Computed values

* regular Ga-O bond near the interface of Al2SiO5 on GaN(0001), 0.1 Å into the amorphous Al2SiO5 from interface 1, the Ga face, (0001), of GaN against Al2SiO5, total charge 0, reaction: Ga-O + H2 → Ga-H + H-O: RPBE (remark: one path at one site in one model; not checked against measurements) energy of the initial state relative to the neutral site alone and H2 in the gas 1.35 eV, energy of the transition state relative to the neutral site alone and H2 in the gas 2.60 eV
* an O vacancy near the interface of amorphous Hf0.5Zr0.5O2 on amorphous SiO2, 0.3 Å into the amorphous Hf0.5Zr0.5O2 from interface 1, total charge 0, reaction: the O vacancy + H2 → 2 H on its cations: r2SCAN+rVV10 (remark: one path at one site in one model; the H2 is bound to the site; the reactants have a lower arrangement; not checked against measurements) energy of the initial state relative to the neutral site alone and H2 in the gas 0.32 eV
* single oxygen vacancy near the interface between (100)-oriented orthorhombic HfO2 and the amorphous SiO2 beneath it, 0.3 Å into the orthorhombic HfO2 from interface 1, total charge 0, reaction: the O vacancy + H2 → 2 H on its cations: r2SCAN (remark: one path at one site in one model; the bonds that change differ from those named; not checked against measurements) energy of the initial state relative to the neutral site alone and H2 in the gas 0.13 eV, energy of the transition state relative to the neutral site alone and H2 in the gas 1.46 eV, energy of the final state relative to the neutral site alone and H2 in the gas -0.39 eV
* an O vacancy near the interface of SiO2 on Si(110), 2.6 Å into the amorphous SiO2 from interface 1, total charge 0, reaction: Si-Si + H2 → Si-H + H-Si: r2SCAN (remark: one path at one site in one model; may include a change elsewhere in the stack; not checked against measurements) energy of the initial state relative to the neutral site alone and H2 in the gas 0.03 eV, energy of the transition state relative to the neutral site alone and H2 in the gas 2.19 eV, energy of the final state relative to the neutral site alone and H2 in the gas -0.74 eV
* regular near-interface Hf-O bond for (100)-oriented orthorhombic Hf0.5Zr0.5O2 on amorphous Al2O3, 0.0 Å into the amorphous Al2O3 from interface 1, total charge 0, reaction: among the atoms of Hf-O + H2, a step that breaks Hf-O and H-H and forms Zr-H, Al-H and O-H: r2SCAN+rVV10 (remark: one path at one site in one model; not checked against measurements) energy of the initial state relative to the neutral site alone and H2 in the gas 0.17 eV, energy of the final state relative to the neutral site alone and H2 in the gas 0.83 eV
* O vacancy close to an interface in the HfO2:La/SiO2/Si(001) stack, 1.8 Å into the amorphous HfO2 from interface 2, the first interface of SiO2 with HfO2, total charge 0, reaction: among the atoms of the O vacancy + H2, a step that breaks La-H, Hf-H and Hf-H and forms La-H, Hf-H and Hf-H: HSE06 (remark: one path at one site in one model; not checked against measurements) energy of the initial state relative to the neutral site alone and H2 in the gas -1.57 eV, energy of the final state relative to the neutral site alone and H2 in the gas -1.57 eV
* normal Si-O bond near the interface of HfO2/SiO2 on Si0.75Ge0.25(001) strained to the lattice constant of Si, 1.7 Å into the amorphous SiO2 from interface 1, the upper (001) face of Si0.75Ge0.25 against SiO2, total charge 0, reaction: among the atoms of Si-O + H2, a step that breaks Hf-H and H-H and forms O-H and Si-H: r2SCAN+rVV10 (remark: one path at one site in one model; not checked against measurements) energy of the initial state relative to the neutral site alone and H2 in the gas -0.35 eV, energy of the final state relative to the neutral site alone and H2 in the gas 1.66 eV
* an O vacancy near the interface of Si4O5N2 on Si(001), 1.3 Å into the Si from interface 2, total charge 0, reaction: Si-Si + H2 → Si-H + H-Si: HSE06 (remark: one path at one site in one model; not checked against measurements) energy of the initial state relative to the neutral site alone and H2 in the gas 0.55 eV, energy of the transition state relative to the neutral site alone and H2 in the gas 1.60 eV, energy of the final state relative to the neutral site alone and H2 in the gas 0.12 eV
* O vacancy near the interface of SiO2 on Si0.25Ge0.75(001) at its own lattice constant, 1.4 Å into the amorphous SiO2 from interface 1, total charge 0, reaction: Si-Si + H2 → Si-H + H-Si: HSE06 (remark: one path at one site in one model; the reactants have a lower arrangement; not checked against measurements) energy of the initial state relative to the neutral site alone and H2 in the gas 0.10 eV